Calculated properties

Crystal & Symmetry & Case & Functional & Remark & Result \\
\hline
InP & - & O-on-P substitution & HSE06 & - & zero-phonon line for hole capture in charge state 0 1.08 eV; Franck–Condon shift for hole capture at charge 0 0.16 eV; average phonon energy ⟨ħω⟩ for hole trapping at a defect of charge 0 26 meV; emission peak energy for radiative hole capture in charge state 0 0.92 eV; PL FWHM (300 K, hole capture, initial charge 0) 0.22 eV \\
As₄AuSi₂ & I-42m & - & r2SCAN & - & zz component of the Au electric-field-gradient tensor in its principal axis system -2.87 ×10²¹ V/m²; Au quadrupolar asymmetry parameter η_Q 0.00; Au quadrupolar coupling constant C_Q (absolute value) 37.9 MHz; highest nuclear quadrupole resonance frequency of gold 19.0 MHz; zz component of the Si electric-field-gradient tensor in its principal axis system 0.14 ×10²¹ V/m² \\
CuNbO₃ & C2/m & Nb-on-Cu antisite, site 4g at 0 0.15 0, in the growth that favours it most & r²SCAN with HSE06 band edges & further charges may be stable & defect formation energy at mid-gap 4.08 eV \\
CaSn5Te6 & C2/m & at 300 K & r²SCAN+rVV10 & - & κ_lat (a axis) 1.0 W m-1 K-1; b-axis lattice thermal conductivity 1.0 W m-1 K-1; LTC along the c-axis 1.1 W m-1 K-1 \\
AuCePb & P6₃/mmc & 197Au Mössbauer spectroscopy & r2SCAN & - & nuclear quadrupole splitting of Au 2.28 mm/s; zz component of the Au electric-field-gradient tensor in its principal axis system 21.5 ×10²¹ V/m²; Au quadrupolar asymmetry parameter η_Q 0.02 \\
CFeY & Imma & - & r²SCAN with spin–orbit coupling & - & magnetocrystalline anisotropy coefficient 1.51 MJ/m³; magnetocrystalline anisotropy energy 0.45 meV per magnetic atom \\
GaMg₂Sr₈ & C2/m & - & r2SCAN & - & Ga quadrupolar coupling constant C_Q (absolute value) 9.63 MHz; highest nuclear quadrupole resonance frequency of gallium 4.84 MHz \\
As₂Ge₃Te₆ & R3m & - & HSE06 with spin–orbit coupling & - & σ_c/τ (undoped, 300 K) 8.8 ×10¹⁸ per Ω m s; σ_c/τ (undoped, 600 K) 11 ×10¹⁸ per Ω m s; σ_c/τ (undoped, 900 K) 13 ×10¹⁸ per Ω m s \\
AgCu₃Mn₄O₁₂ & Im-3 & - & r2SCAN & - & paramagnetic Curie temperature θ_p -80 K \\
Hf4AuSi4 & C2/m & - & r2SCAN & - & zz component of the Au electric-field-gradient tensor in its principal axis system -10.2 ×10²¹ V/m²; Au quadrupolar asymmetry parameter η_Q 0.88; Au quadrupolar coupling constant C_Q (absolute value) 135 MHz; highest nuclear quadrupole resonance frequency of gold 75.7 MHz \\
tetragonal InGaSb₂(100) [zincblende (110)] with a cubic Cu₃NbSe₄(110) overlayer & - & - & r²SCAN+rVV10 & - & work of separation 0.48 J m⁻² \\
AuNb₃Pd & I4mm & - & r2SCAN & - & Au quadrupolar coupling constant C_Q (absolute value) 165 MHz; highest nuclear quadrupole resonance frequency of gold 82.6 MHz \\